Computed values

When CaCu2Si2 (I4/mmm) is calculated with r2SCAN (remark: not checked against measurements), the spin-summed Fermi surface area is 24.8 Å⁻², the average carrier speed at the Fermi level is 8.81 ×10⁵ m/s and the density of states at the Fermi level is 0.287 states/(eV atom).

When L21 ScCu₂In is calculated with TASK (remark: not checked against measurements), the spin-summed Fermi surface area is 22.5 Å⁻², the average carrier speed at the Fermi level is 7.29 ×10⁵ m/s and the density of states at the Fermi level is 0.351 states/(eV atom).

When B20 RhSi is calculated with HSE06 (remark: not checked against measurements), the spin-summed Fermi surface area is 3.27 Å⁻², the average carrier speed at the Fermi level is 3.71 ×10⁵ m/s and the density of states at the Fermi level is 0.0988 states/(eV atom).

When orthorhombic MoPt (Pmma, No. 51) is calculated with r2SCAN+SOC (remark: not checked against measurements), the spin-summed Fermi surface area is 29.8 Å⁻², the average carrier speed at the Fermi level is 5.18 ×10⁵ m/s and the density of states at the Fermi level is 0.696 states/(eV atom).

We ran r2SCAN+SOC on B2 RuAl (Pm-3m) (remark: not checked against measurements) and found that its spin-summed Fermi surface area is 53.5 Å⁻², its average carrier speed at the Fermi level is 7.22 ×10⁵ m/s and its density of states at the Fermi level is 0.765 states/(eV atom).

We ran PBEsol on hexagonal PdBi (P6₃/mmc, No. 194) (remark: not checked against measurements) and found that its spin-summed Fermi surface area is 31.2 Å⁻², its average carrier speed at the Fermi level is 9.88 ×10⁵ m/s and its density of states at the Fermi level is 0.493 states/(eV atom).

We ran r2SCAN+SOC on D019 Al₃Y (remark: not checked against measurements) and found that its spin-summed Fermi surface area is 17.0 Å⁻², its average carrier speed at the Fermi level is 7.13 ×10⁵ m/s and its density of states at the Fermi level is 0.317 states/(eV atom).

When rock-salt TiC (Fm-3m) is calculated with PBEsol (remark: not checked against measurements), the spin-summed Fermi surface area is 13.1 Å⁻², the average carrier speed at the Fermi level is 6.21 ×10⁵ m/s and the density of states at the Fermi level is 0.144 states/(eV atom).

When rock-salt YS (Fm-3m) is calculated with PBEsol (remark: not checked against measurements), the spin-summed Fermi surface area is 31.5 Å⁻², the average carrier speed at the Fermi level is 9.64 ×10⁵ m/s and the density of states at the Fermi level is 0.445 states/(eV atom).

When tetragonal Ru₂Al₃ (I4/mmm, No. 139) is calculated with RPBE (remark: not checked against measurements), the spin-summed Fermi surface area is 17.6 Å⁻², the average carrier speed at the Fermi level is 6.10 ×10⁵ m/s and the density of states at the Fermi level is 0.263 states/(eV atom).

We ran HSE06 on NbPd2 (Immm) (remark: not checked against measurements) and found that its spin-summed Fermi surface area is 34.9 Å⁻², its average carrier speed at the Fermi level is 7.32 ×10⁵ m/s and its density of states at the Fermi level is 0.486 states/(eV atom).

When filled Re3B-type V₃PN is calculated with PBEsol (remark: not checked against measurements), the spin-summed Fermi surface area is 29.6 Å⁻², the average carrier speed at the Fermi level is 2.88 ×10⁵ m/s and the density of states at the Fermi level is 0.769 states/(eV atom).

When cubic Au₃Cd (Pm-3m, No. 221) is calculated with r2SCAN (remark: not checked against measurements), the spin-summed Fermi surface area is 34.7 Å⁻², the average carrier speed at the Fermi level is 13.7 ×10⁵ m/s and the density of states at the Fermi level is 0.284 states/(eV atom).

We ran r2SCAN+SOC on ScCo2Si2 (I4/mmm) (remark: not checked against measurements) and found that its spin-summed Fermi surface area is 21.1 Å⁻², its average carrier speed at the Fermi level is 5.03 ×10⁵ m/s and its density of states at the Fermi level is 0.409 states/(eV atom).

When cubic ScPd (Pm-3m, No. 221) is calculated with r2SCAN (remark: not checked against measurements), the spin-summed Fermi surface area is 38.9 Å⁻², the average carrier speed at the Fermi level is 7.36 ×10⁵ m/s and the density of states at the Fermi level is 0.600 states/(eV atom).

When rhombohedral LaNi₂Si (R-3m, No. 166) is calculated with r2SCAN+SOC (remark: not checked against measurements), the spin-summed Fermi surface area is 25.9 Å⁻², the average carrier speed at the Fermi level is 5.89 ×10⁵ m/s and the density of states at the Fermi level is 0.546 states/(eV atom).